According to DD-r2SCAN, chromium at the titanium position (Cr_Ti) in anatase titanium dioxide (space group I41/amd) (N↑ − N↓ equivalent to 2 μB at q = 0 and 3 μB at q = -1) (remark: the carrier changes its orbital on the way; the host also self-traps holes; from an extrapolated curve; such barriers missed their lab check, and real ones can be far lower) has a hole capture barrier Eb (classical, CCD, initial charge state q = -1) of 0.16 eV.
According to r2SCAN+rVV10, zinc blende Al0.75Sc0.25N co-doped with 8.33% Mg and 8.33% Si on the cation sites (cell and ions relaxed to zero stress, single Al28Sc12Si4Mg4N48 SQS cell) has an effective coordination number (ECN) of Al of 3.9, an average bond length of Al of 1.906 angstrom, an effective coordination number (ECN) of Sc of 3.9, an average bond length of Sc of 2.058 angstrom, an effective coordination number (ECN) of Mg of 4.0 and an average bond length of Mg of 2.054 angstrom.
At the r2SCAN + T-matrix and Boltzmann transport level, interstitial manganese (Mn_i) in cubic gallium arsenide (1 × 10^20 defects per cm^3, each with charge +2 and 5 unpaired electrons, no phonon scattering by free carriers) (remark: this method missed its lab check on dopants that give free carriers; the defect's scattering is probably a little low; leaves out scattering by the defect's spin or reorientation) shows a κL at 200 K of 43.5 W/m-K, a κL at 400 K of 23.2 W/m-K and a κL at 600 K of 15.7 W/m-K.
According to r2SCAN+rVV10, the ligand transfer F* + SOCl2 → Cl* + SOFCl, which hands Cl to a top Sc atom (originally bonded to 5 F) on fivefold site on the (100) surface of ScF3 (in-plane supercell area: 1.62 nm2) (remark: not checked against measurements) has an initial-state adsorption energy E_ads (negative values indicate binding) of -1.17 eV, a reaction energy ΔE = E(separated products) − E(separated reactants) of -0.01 eV, a ΔE_rxn (separated reactants → adsorbed products, before desorption) of -0.80 eV and a desorption energy of the product molecule of 0.79 eV.
At the DFT-r2SCAN level, Cu(F) Σ11 (332)/[1-10] symmetric tilt grain boundary, fcc Cu host with F at the boundary (1.20 nm² per solute atom) (remark: not checked against measurements) shows a solute segregation energy at the fracture surface, lowest-energy site of both surfaces, relative to a substitutional site in bulk Cu (negative means attraction to the surface) of -2.76 eV.
At the DFT-PBEsol level, the polar Pca2₁ phase of Hf0.5Zr0.5O2 with 12.5 cat.% Ti ((111) film with εxx = εyy = -2% in the film plane, one Hf14Zr14Ti4O64 SQS supercell, all polar units switched together via the tetragonal phase) (remark: the same calculation in r2SCAN+rVV10 missed its lab check; the tetragonal structure is distorted; real films switch at far lower fields) shows an intrinsic coercive field for forward switching, from the steepest slope of the energy path of 9.4 MV/cm and a homogeneous-switching coercive field from the path's steepest slope, backward of 9.4 MV/cm.
At the binary-encounter-Bethe (BEB) theory on G0W0 levels//ωB97X-D3(BJ) level, gaseous TeCl(NMe2) (name: chloro(dimethylamido)tellurium) (remark: not checked against measurements) shows a total ionization cross section at an incident electron energy of 10 eV of 0.619 Å², a total ionization cross section at an incident electron energy of 12 eV of 1.59 Å², a total ionization cross section at an incident electron energy of 15 eV of 3.83 Å², a total ionization cross section at an incident electron energy of 20 eV of 7.79 Å², a total ionization cross section at an incident electron energy of 30 eV of 13.1 Å² and a total ionization cross section at an incident electron energy of 50 eV of 16.9 Å².
According to r2SCAN on r2SCAN+rVV10 geometries, a surface O atom (bonded to H and Hf, and to Si of the adsorbate; 0.2 Å above the adsorbate-free surface's top heavy atom) beside intact adsorbed SiCl2 on (-111)-oriented monoclinic HfO2 after surface hydroxylation (2.3 × 10¹⁴ terminal and 2.3 × 10¹⁴ bridging OH groups/cm²) (θ = 0.76 nm⁻²) (remark: at best metastable, as a reacted form is lower) has a Bader atomic charge q(O) in the electronic ground state of -1.46 e and a q_Bader(O) with the core hole (hole charge included) of -0.94 e.
At the DFT-HSE06 level, Cu on Zn's site next to Na on Zn's site in wurtzite ZnO (space group P63mc) (charge -1, spin 1/2, about Cs symmetry, nucleus: Na with 4 O at 2.18 to 2.22 Å, part of the defect, 3.11 Å from the atom with the most spin) (remark: the isotropic part lacks core polarization) shows an a_iso(²³Na) of -0.60 MHz and a b(²³Na) [A∥ = a + 2b] of 0.51 MHz.
According to DFT-r2SCAN, C_O near the a-HfO2/a-In3GaZn2O8 interface (0.5 Å from interface 1 on the amorphous In3GaZn2O8 side) (remark: one site in one model; shallow levels aren't counted; the defect moves or rebonds away from this site) has a thermodynamically stable charge state for all Fermi levels in the gap of amorphous In3GaZn2O8 of 6 e.
At the r2SCAN+rVV10 level, an M-phase (P21/c) HfO2 (001) film with 6 layers of metal ions and vacuum on both sides ((2×1) surface supercell, unpassivated, 1 Ta_Hf + 1 N_O per 53 Å², dopants in the subsurface (second) cation layer) (remark: not checked against measurements) shows an average bond-vector change from doping in cation layer 1, counting from the doped side of 0.05 angstrom, an average bond-vector change from doping in cation layer 2, counting from the doped side of 0.07 angstrom, an average bond-vector change from doping in cation layer 3, counting from the doped side of 0.04 angstrom, an average bond-vector change from doping in cation layer 4, counting from the doped side of 0.01 angstrom, an average bond-vector change from doping in cation layer 5, counting from the doped side of 0.01 angstrom and an average bond-vector change from doping in cation layer 6, counting from the doped side of 0.00 angstrom.
At the r2SCAN+rVV10 level, the reaction O-H* + Si2Cl6 → O-Si(SiCl3)Cl2* + HCl (first ligand exchange; SiCl3 = trichlorosilyl) on β-Si3N4(0001) with 6.0 OH and 6.0 NH per nm² (1.50 nm² cell) shows a final length of the Si-O bond formed in the reaction of 1.62 angstrom.